Calculated properties

Formula; Case; Functional; Remark; Result
Hf0.5Zr0.5O2:Mg (Pca2₁, 3.12% cation-site substitution, 1.56% of O sites vacant for charge balance); Zr16Hf15MgO63 SQS (one configuration), (111) film, in-plane strain -3% biaxial, single domain, long axis labelled 1, polarization axis labelled 3 with its sense taken from the fluorite parent; r2SCAN+rVV10; -; "clamped-ion piezoelectric constant e33 0.60 C/m2; e33^int -2.84 C/m2; C33 at fixed internal atomic coordinates 467 GPa"
Ti(OiPr)4 adsorbed on bare Ru(0001); coverage 0.63 per nm², intact; r2SCAN+rVV10; -; "surface deformation energy 0.26 eV; adsorbate strain energy (distortion/interaction analysis) 0.75 eV; interaction energy (E_int) of the distorted fragments, adsorbate and surface -4.31 eV; nonlocal dispersion component of E_ads -1.46 eV"
the first transition state in the aqueous cleavage of the Si-O bond of Si(OH)3-OAs(OH)2 (a cluster model of arsenic-doped oxide) by OH⁻; "3 further explicit waters, etchant at 1 mol/L, associative path; at this point: Si-O forms and H transfer"; ωB97M-V/SMD//B3LYP-D4; -; "Si-O Wiberg bond order (bond to the leaving group) 0.72; intrinsic atomic orbital (IAO) charge on the Si center 1.85 e; IAO charge on the leaving O -0.98 e; Si-O WBO (bond being formed) 0.37"
isolated neutral Ni–Au atom pair; lowest-energy state found, with respect to the isolated atoms; scalar-relativistic r2SCAN; not checked against measurements; "energy relative to the separated atoms at R = 0.8 Å 445.5 eV; energy relative to the separated atoms at R = 0.9 Å 267.3 eV; energy relative to the separated atoms at R = 1 Å 164.9 eV; energy relative to the separated atoms at R = 1.1 Å 103.2 eV; energy relative to the separated atoms at R = 1.2 Å 64.85 eV; energy relative to the separated atoms at R = 1.3 Å 40.52 eV"